bare (0001) surface of hexagonal La2O3, band of the torsion of CH3 bonded to N (mixed with the skeletal bend at N bonded to two C and two La; one mode per cell) at the reacting site after the step SiMe3(NMe2) → SiMe3* + NMe2*, lateral cell size 1.2 nm² by DFT (PBEsol) (remark: such values missed their lab check in r2SCAN+rVV10; the product may have lower forms; less sure, as it couples to atoms that were held) → harmonic frequency 284 cm^-1
MgO (Fm-3m), N on O's site next to Na on Mg's site, in its lowest form at each charge by DFT (r2SCAN) (remark: not checked against measurements) → relaxation volume at charge -1, Fermi level at the top of the valence band 8.3 Å3, defect relaxation volume in charge state -1 at EF = E_CBM -1.5 Å3
bare Mo(110), F atom (bonded to Si) of intact adsorbed SiF2, coverage 0.89 per nm² by r2SCAN on r2SCAN+rVV10 geometries → Bader effective charge of fluorine in the ground state -0.85 e, Q_Bader of F (final state, incl. core-hole charge) -0.08 e, Bader electron gain ΔN of the adsorbate in response to core ionization (overestimates the transferred charge) 0.79
dissociation step Mo(NH3)(PF3)4(ad) → Mo(NH3)(PF3)3(ad) + PF3(ad) on β-Mo2N(001) with mixed Mo/N termination by harmonic transition-state theory on RPBE//rev-vdW-DF2 (remark: only an estimate, as no saddle converged) → log10 of the forward rate constant in s⁻¹ at 200 °C 5.5, log10 of the forward rate constant in s⁻¹ at 300 °C 6.7, log10 of the forward rate constant in s⁻¹ at 400 °C 7.5, log10 kb (s⁻¹ per site, unit coverages) at 300 °C -3.7
fluorinated bixbyite Y2O3(111) with 3.1 F/nm², ligand transfer F* + SiHCl(CH3)2 → Cl* + SiHF(CH3)2, which hands Cl to a top Y atom (originally bonded to 3 O and 3 F), lateral cell area of 1.94 nm² by r2SCAN+rVV10 (remark: this method missed its lab check on barriers; the reagent may bind far more strongly at the surface's O) → ΔE‡ relative to the adsorbed state 1.02 eV, largest cumulative energy rise from any state to a later one on the reaction and desorption pathway 1.02 eV
amorphous In-Ga-Zn oxide (In:Ga:Zn = 4:2:3), Ga atom (with a share of the trapped electrons; neighbours O at 1.89, 1.93 and 1.94 Å; nearest metal Zn at 2.68 Å; 1.66 Å from the defect) at an O vacancy holding one H (charge -1; as H on metal; the missing O was bonded to 1 In, 1 Ga and 2 Zn; nearest metals Ga at 1.7 Å, Zn at 1.9 Å, Zn at 1.9 Å, In at 2.6 Å and Ga at 3.2 Å) by DFT (r2SCAN) (remark: not checked against measurements; a learned potential made the glass; metals trap two of the electrons, and in HSE06 such forms are almost never as stable as charge +1; without the cell's charged background, about 0.2 eV higher per unit of positive charge; with the core hole its sign may differ) → initial-state gallium 1s core-electron binding energy minus its mean value in the film without defects 0.32 eV, initial-state ΔBE(Ga 1s) vs. the same atom without the defect 0.02 eV
missing O atom with 2 H atoms added, near the boundary of amorphous HfO2 on amorphous SiO2, distance from interface 1 into the amorphous HfO2: 5.5 Å by DFT (r2SCAN) (remark: one site in one model; a lower structure may be missing; not checked against measurements) → binding energy, positive = bound, referenced to 2 separate H interstitial atoms 3.8 Å into the amorphous HfO2, at EF = E_mid(a-HfO2) 0.00 eV
aqueous cleavage of the Zn-O bond of Zn(OH)(H2O)2-OIn(OH)2(H2O) (a cluster model of an oxide of In, Ga, Zn or Sn, such as IGZO or ITO) by acid hydrolysis with H3O⁺, 3 extra explicit H2O, [etchant] = 1 M, hydrolysis pathway by r2SCAN-D4/SMD//B3LYP-D4 (remark: this method missed its lab check; the change with temperature is unreliable; the metal has fewer neighbors than in many solids, so may react far more easily than its film; the metal may hold too few waters; ωB97M-V's barriers on metals are below measured ones; forms with a further bridge, which can be much lower, were left out) → log10 of the reaction rate per bond in 1/s from the Eyring equation at 80 °C with 1 M etchant 9.5, log10 of the reaction rate per bond in 1/s from the Eyring equation at 160 °C with 1 M etchant 10.0
α-cristobalite SiO2(101) surface with 4.9 single silanol groups per nm², band of the rock of CH3 bonded to Si (the highest in wavenumber of 3 such; 3 modes per cell) at the reacting site before the step O-SiMe3* + Sn(NMe2)4 → O-Sn(NMe2)3* + SiMe3(NMe2) (earlier: SiMe3(NMe2) binds at O-H and loses NMe2 as HNMe2), lateral cell size 1.6 nm² by DFT (PBEsol) (remark: not checked against measurements; rough, from few k-points) → in-plane IR intensity per cell (x + y) 410 km/mol
AlCl3 adsorbed on Al-terminated D023-ZrAl3(110) by r2SCAN+rVV10//rev-vdW-DF2 (remark: the same calculation in rev-vdW-DF2 missed its lab check) → energy of adsorption (negative = exothermic) -2.31 eV, E_form (ref. Al(s), HCl(g), H2(g)) -5.43 eV
F interstitial in amorphous Ga-Zn-O (Ga:Zn = 1:1), EF = E_CBM, μ = ½E(F2) by HISS (remark: a learned potential made the glass; not checked against measurements) → standard deviation of the site-dependent formation energy for the charge state q = -1 0.35 eV
vacant O site near the interface of orthorhombic-phase HfO2(100) on amorphous Al2O3, d = 0.1 Å from interface 2 into the orthorhombic HfO2 layer, nearest neighbours 1 Al, 2 Hf by DFT (r2SCAN) (remark: one site in one model; shallow levels aren't counted; includes a wider rearrangement of the stack) → favored charge state at EF = EV of orthorhombic HfO2 2 e, lowest-energy charge state with the Fermi level at the conduction-band minimum of orthorhombic HfO2 -2 e
the reaction H2* → 2 H* on Rh(211) precovered with 2.8 CH2CHCH2 per nm², 1.07 nm² cell by RPBE//rev-vdW-DF2 (remark: an adsorbed state may be short-lived; it may split as it lands; the barrier may be too high, as the path starts above the reactants' lowest state) → reaction barrier measured from the adsorbed reactant 0.50 eV
o-HfO2 (Pca2_1, orthorhombic), (La_Hf + Ta_Hf) complex, lowest formation energy configuration for each q by hybrid DFT (HSE06) (remark: the supercell may bias an open shell's anisotropy; not checked against measurements) → CTL (-1/-3) referenced to the valence band edge, cell volume changed hydrostatically by -1.5% 5.304 eV, CTL (-1/-3) referenced to the valence band edge, cell volume changed hydrostatically by +1.5% 5.207 eV, (-1/-3) charge transition level above the VBM at -2% biaxial strain in the (001) plane 5.176 eV, (-1/-3) charge transition level above the VBM at +2% biaxial strain in the (001) plane 5.291 eV, Fermi level above EV at which the stable charge state changes between -1 and -3, at -1% strain under uniaxial stress along [100] 5.239 eV, Fermi level above EV at which the stable charge state changes between -1 and -3, at +1% strain under uniaxial stress along [100] 5.270 eV
polar orthorhombic (Pca21) Hf0.25Zr0.75O2 with Mg on 3.12% of the cation sites and compensating vacancies on 1.56% of the O sites, stress-free, one quasi-random Zr24Hf7MgO63 cell, lowest unconstrained path found for polarization reversal in 32 formula units by r2SCAN+rVV10 → volume per cation at the transition state 33.61 Å3, calculated band gap (at the transition state) 4.46 eV
beta-Ga2O3 (C2/m), Li on Ga's site next to a vacancy of O, on the Ga site with 4 O neighbours at a mean 1.84 Å and the O site with 3 Ga neighbours at a mean 1.91 Å, net spin 2 μB at charge +2 and 1 μB at charge +1 by hybrid DFT (HSE06) (remark: from an extrapolated curve; such values missed their lab check) → energy released on relaxing charge state +2 from the equilibrium geometry of charge state +1 to its own 1.15 eV, mean number of phonons emitted (Huang–Rhys factor) on relaxing in charge state +2 from the charge +1 geometry 29
a single Mg adatom at a B step (with a triangular microfacet) of Ir(111) by transition-state theory on PBEsol with r2SCAN+rVV10's prefactor (remark: the same calculation in r2SCAN+rVV10 missed its lab check on barriers) → Γ_hop per path on the terrace at 25 °C 2.3e+10 s⁻¹, Γ_hop per path on the terrace at 100 °C 6e+10 s⁻¹
WO2Cl2 adsorbed on Si-terminated tetragonal WSi2(112) precovered with 14.5 Si per nm², 1.24 nm² cell by optB88-vdW//rev-vdW-DF2 (remark: the same calculation in rev-vdW-DF2 missed its lab check on clean surfaces; the surface itself rearranges; the search may have missed a lower arrangement of the layer) → energy of adsorption (negative = exothermic) -2.58 eV
rutile (TiO2), Os_Ti defect, charge +3, spin 1/2, about D2h symmetry, nucleus: Ti with 6 O at 1.85 to 2.07 Å, 3.07 Å from the atom with the most spin, mean of 2 alike by hybrid DFT (HSE06) → local spin population from Voronoi analysis 0.010 electrons, PAW-sphere s spin population of the atom 0.003 electrons, Np↑ − Np↓ in the atom's PAW sphere 0.005 electrons, d-projected spin magnetization within the atom's PAW sphere 0.004 electrons
cleavage of the Zr–O bond by aqueous F⁻ in the Zr(OH)3-OZr(OH)3 cluster model of ZrO2, no extra explicit H2O, [etchant] = 1 M, pathway where the new group coordinates to the metal first by LC-ωPBE-D3(BJ)/SMD//B3LYP-D4 (remark: this method missed its lab check; the metal has fewer neighbors than in many solids, so may react far more easily than its film; the metal may hold too few waters; with so few waters the barrier may be far off; ωB97M-V's barriers on metals are below measured ones; forms with a further bridge, which can be much lower, were left out) → Gibbs energy of activation at 25 °C taken as the largest increase from the reactants or any preceding minimum 96.0 kJ/mol, log10 of the reaction rate per bond in 1/s from the Eyring equation at 25 °C with 1 M etchant -4.0
hydroxylated alpha-Al2O3 (0001) carrying 15.3 × 10¹⁴ bridging OH/cm², band of the O-H stretch of OH bonded to two Al (one mode per cell) at the reacting site after the step O-H* + O-Hf(OH)3* → (O)2Hf(OH)2* + H2O (earlier: HfCl4 binds at O-H and loses Cl as HCl, then H2O replaces the grafted group's Cl with OH, releasing HCl (three times)), lateral cell size 1.4 nm² by rev-vdW-DF2 (remark: not checked against measurements; the product may have lower forms) → IR intensity per cell from the dynamic dipole normal to the surface 7.3 km/mol
amorphous Ga-Zn oxide (Ga:Zn = 2:1), O atom (neighbours Ga at 1.84 Å (which has 5 O), Ga at 1.86 Å (4 O), Ga at 1.96 Å (3 O); 2.85 Å from the defect) at an O vacancy (charge 0; the missing O was bonded to 3 Ga; nearest metals Ga at 1.5 Å, Ga at 1.9 Å, Ga at 2.2 Å, Ga at 3.1 Å and Zn at 3.4 Å) by DFT (r2SCAN) (remark: not checked against measurements; a learned potential made the glass; includes a lasting rearrangement of the glass; with the core hole its sign may differ) → initial-state oxygen 1s core-electron binding energy minus its mean value in the film without defects 0.06 eV, initial-state ΔBE(O 1s) vs. the same atom without the defect -0.62 eV
CoCl2(10-14) slab with one more CoCl2 unit, reaction Co* + 2 Cl* + 2 HI(g) → CoI2(g) + 2 HCl(g) at the added Co atom (originally bonded to 4 Cl), lateral cell area of 1.49 nm² by RPBE//r2SCAN+rVV10 (remark: r2SCAN+rVV10 missed its lab check on which materials etch; its electronic state is in doubt) → energy of the overall reaction per atom removed -0.10 eV
beta-Si3N4 (P6_3/m, hexagonal), Nb_Si defect by DD-RSH-CAM (remark: less sure for a partly filled d or f shell; this method missed its lab check) → (2−/4−) charge transition level above the VBM 6.09 eV, (2−/4−) charge transition level below the CBM 0.78 eV
amorphous InGaZnO4 with a surface OH density of 6.9 nm⁻², band of the bend of OH bonded to Ga and In (the lower in wavenumber of 2 such; one mode per cell) at the reacting site before the step O-ZrCl3* + H2O → O-ZrCl2(OH)* + HCl (earlier: ZrCl4 binds at O-H and loses Cl as HCl), lateral cell size 1.2 nm² by DFT (PBEsol) (remark: such values missed their lab check in r2SCAN+rVV10; one small patch, and a learned potential made the glass; other bonds also changed, which the equation doesn't show; less sure, as it couples to atoms that were held) → harmonic frequency 817 cm^-1
TaN (P-62m, hexagonal), interstitial Br diffusion, Br on the N site with that atom kicked out in the ground state, along the fastest diffusion direction, [001], HBr and H2 at 1 bar each, assuming a dilute solution and no compound formation by PBEsol + harmonic transition-state theory on rescaled r2SCAN geometries and vibrations (remark: not checked against measurements; the small cell strains the interstitial, raising its energy; the small cell strains the saddle, raising its energy; one saddle of the network is mostly a move of host atoms, with an assumed prefactor; a lower path may have been missed) → log10 permeability in atoms/(m·s) at 100 °C -155.9, log10 permeability in atoms/(m·s) at 400 °C -78.8, log10 permeability in atoms/(m·s) at 800 °C -43.1
amorphous In-Ga oxide (In:Ga = 1:1), O atom (bonded to 1 In and 2 Ga at 1.83 to 2.11 Å), defect-free, quenched sample 6 by r2SCAN with semicore states (remark: such values missed their lab check; a learned potential made the glass) → ¹⁷O C_Q 5.38 MHz
free-standing rutile (P42/mnm) TiO2(110) slab with 6 cation layers, p(2×1), clean surfaces, 1 Al on Ti sites plus 1 H interstitial per 38 Å², dopants in the top cation layer by one-shot HSE06 on r2SCAN+rVV10 orbitals and geometries (remark: not checked against measurements; the k-mesh can miss a band edge) → ionisation energy I for the face near the dopant sites 7.40 eV, energy from the valence band maximum to the vacuum level at the far face 8.28 eV
MgAl2O4 spinel (Fd-3m, cubic), Zn_Al defect by hybrid DFT (HSE06) (remark: a lower state may be missing; a further charge may be stable; not checked against measurements) → maximum stable charge state 1 e, lowest stable net charge -1 e
bare zinc-blende ZnS(110), etch step *Zn + *SH + HBr(g) → *Zn-Br + H2S(g) (HBr turning SH into H2S; once the site has reacted with 1 HBr), 1.22 nm² cell by RPBE//r2SCAN+rVV10 (remark: not checked against measurements) → adsorption energy of the reactant in the initial state, negative when bound -0.09 eV, ΔE_rxn (separated reactants → separated products) -0.25 eV, energy change from the separated reactants to the products as adsorbed, desorption not included -0.64 eV, E_des(product) 0.39 eV
MgCp2 adsorbed on Si(111), with one Cl on each top Si atom, intact molecule, surface coverage 0.87 nm^-2 by r2SCAN+rVV10 → minimum nonbonded Mg(ads)···Cl(surf) distance 3.96 Å
non-crystalline In-Zn oxide of metal composition In:Zn = 1:5, Zn atom (bonded to 4 O; 3.37 Å from the defect) at interstitial H (charge -1; as a hydroxyl; nearest metals Zn at 2.4 Å, Zn at 2.4 Å, Zn at 2.4 Å, Zn at 2.6 Å and Zn at 2.7 Å) by HSE06 on r2SCAN geometries (remark: such values missed their lab check; a learned potential made the glass; metals trap two of the electrons, and in HSE06 such forms are almost never as stable as charge +1; includes a lasting rearrangement of the glass) → ⁶⁷Zn NMR quadrupolar coupling parameter C_Q 22.2 MHz